Simulation summary

According to r2SCAN+rVV10, tetragonal ThGeSe [#139] has a ρ of 8.86 g cm⁻³, a formation energy with respect to competing phases of -106 meV/atom, a cohesive energy of 5.84 eV per atom and a N(E_F) of 0.17 per eV per atom. In experiments on ThGeSe (P4/nmm), the density is 8.91 g/cm³ (from X-ray cell).

According to r2SCAN, a 4H-SiC crystal grown in hydrogen (10^−1 bar, 1950 °C, anion share 0.5) with Al incorporated at 10^17.5 cm⁻³ (remark: hydrogen from H2 or its compound with the anion, whichever gives it the lower chemical potential) has a log10 of the free hole concentration p in cm⁻³ of 17.09, a log10 of the compensating charge density in cm⁻³ of 13.42, a log10 of the solubility limit in cm⁻³ of 20.34 and a chemical-potential supersaturation of -1.90 eV.

According to r²SCAN, orthorhombic Na3PO2S2 (trisodium dithiophosphate) [#42] has a magnetic moment of 0.0 Bohr magnetons per atom.

At the DD-RSH-CAM with spin-orbit coupling level, trigonal Cd3Br2 [#164] shows a calculated band gap E_g of 0.5 eV.

According to r2SCAN, with faces that a learned potential relaxed and DFT didn't, ErBiO3 [Pnma] has a formation energy of a 5 nm nanoparticle from MLIP-relaxed slabs (no DFT relaxation) of -2.436 eV per atom.

According to r²SCAN, Si: silicon with 1 C, 1 P and 1 H added, and 1 Si removed, in charge state +2, structure 7d9f0c has an energy change from the start of -2.50 eV.

At the r²SCAN level, ThGe(PO4)2 [Pc] (no spin) shows a formation energy from the elements of -2.7 eV per atom.

According to GGA-PBEsol, LaPtInSn2 [P4/nmm] has a ρ of 9.15 g cm⁻³ and a N(E_F) of 0.35 per eV per atom.

According to r²SCAN, tetragonal Ni4OsIr3 [#115] has a ρ of 16.86 g cm⁻³, a formation energy with respect to competing phases of 16 meV/atom, a cohesive energy of 6.01 eV per atom and a N(E_F) of 0.88 per eV per atom.

At the GGA-PBEsol level, tetragonal Ba3Mg2 [#127] shows a magnetic moment of 0.0 Bohr magnetons per atom.

According to GGA-PBE, tetragonal ScNb4 [#129] has a magnetic moment of 0.0 Bohr magnetons per atom.

According to PBEsol, GaN: GaN with 2 N and 2 H added, in charge state +2, structure 2cc957 has an energy change from the start of -0.46 eV.